Compound	Symmetry	System	Method	Remark	Result
SiC	P63mc	substitutional Sc on the Si site at the Si-core 30° Shockley partial in the basal plane, 4H polytype, Burgers vector 1/3⟨1-100⟩, line along ⟨11-20⟩, glide plane (0001), core structure: glide set, with its core atoms paired along the line, one defect per 12.3 Å of line	r²SCAN	this method missed its lab check in Si	dislocation binding energy for a Fermi level 0.44 eV above the valence band maximum, positive if attractive 2.14 eV; dislocation binding energy for a Fermi level 2.44 eV above the valence band maximum, positive if attractive 1.03 eV
GaAs	F-43m	substitutional Bi on the As site at the Ga-core undissociated 60° dislocation, Burgers vector 1/2⟨110⟩, line along ⟨110⟩, glide plane (111), core structure: glide set, with a 5/7 ring and a single period, one defect per 16.0 Å of line	r²SCAN	this method missed its lab check in Si	binding energy to the dislocation in charge state 0 (positive = attractive) 0.81 eV
W	Im-3m	Bi substituting for W at a ⟨100⟩ edge dislocation, b = ⟨100⟩, ξ ∥ ⟨011⟩, (011) glide plane, defect repeated periodically every 8.9 Å along the line	r2SCAN on PBEsol geometries	this method missed its lab check	defect–dislocation binding energy, positive for attraction 3.30 eV
Si	Fd-3m	Ga interstitial at the interstitial-type Frank partial dislocation, Burgers vector 1/3⟨111⟩, line along ⟨110⟩, fault plane (111), core structure: 5/7 ring, with every atom fourfold, one defect per 15.4 Å of line	r²SCAN	this method missed its lab check	binding energy to the dislocation in charge state +1 (positive = attractive) 1.46 eV
BAs	F-43m	P on B's site at the B core of the 30° Shockley partial, Burgers vector 1/6⟨112⟩, line along ⟨110⟩, glide plane (111), core structure: glide set, with its core atoms paired along the line, one defect per 13.5 Å of line	dielectric-dependent r2SCAN hybrid on r2SCAN geometries	the same calculation in r2SCAN missed its lab check in Si; includes the potential of a charged line, which depends on the cell	defect–dislocation binding energy at midgap EF, q = +1 at the core and q = +2 in the bulk, positive for attraction 1.81 eV
InP	F-43m	P vacancy at the P core of the 60° perfect dislocation, Burgers vector 1/2⟨110⟩, line along ⟨110⟩, glide plane (111), core structure: glide set, with a 5/7 ring and a single period, one defect per 16.7 Å of line	r²SCAN	this method missed its lab check in Si; includes the potential of a charged line, which depends on the cell	dislocation binding energy for a Fermi level 0.53 eV above the valence band maximum, positive if attractive 2.11 eV; dislocation binding energy for a Fermi level 0.89 eV above the valence band maximum, positive if attractive 2.01 eV
Zr	P63/mmc	H interstitial at a prismatic ⟨a⟩ edge dislocation, dislocation with 1/3⟨11-20⟩ Burgers vector on the (1-100) slip plane, line sense along [0001], supercell length 10.2 Å per defect along the line	GGA-PBEsol	the same calculation in r2SCAN missed its lab check in other metals	defect–dislocation binding energy, positive for attraction 0.22 eV
C	Fd-3m	Ge dopant on the C lattice site at the Shockley partial with 90° between its line and Burgers vector, Burgers vector 1/6⟨112⟩, line along ⟨110⟩, glide plane (111), core structure: glide set, with the double-period reconstruction, one defect per 10.1 Å of line	r²SCAN	this method missed its lab check in Si	binding energy to the dislocation in charge state 0 (positive = attractive) 3.18 eV